Simulation summary

| Formula | Symmetry | Case | Functional | Remark | Magnetic moment per atom [μB/atom] | experimental value |
|---|---|---|---|---|---|---|
| Rb₂VI₃F | Immm, No. 71 | using the K₂VI₃F cell parameters | r2SCAN | - | 0.43 | - |
| Gd₃ZrO | P4̄m2, No. 115 | - | LDA+U | - | 0.00 | - |
| Cs₂KMoBrF₅ | I4mm, No. 107 | under biaxial strain of +3% in the (001) plane | M08-HX | - | 0.30 | - |
| Fe₄Al₃ | I4/mmm, No. 139 | ε = +4.5% along [001], all other strain components zero | PBEsol | - | 1.10 | - |
| BaNi₂Pb₂O₇ | I4/mmm, No. 139 | - | PBEsol | not the ground state | 0.28 | - |
| MnGaAl₂ | I4/mmm, No. 139 | - | LDA | - | 0.46 | - |
| manganese monogermanide (MnGe) | P6/mmm, No. 191 | - | HISS | - | 1.99 | MnGe (B20, P213): saturation moment per atom 0.95 μB (in a saturating field, 5 K, approximate; field-induced technical saturation above about 13 T, helimagnet, magnetization curves) |
| Mn₂SnSe₄ | Cmmm, No. 65 | - | r2SCAN | - | 0.00 | - |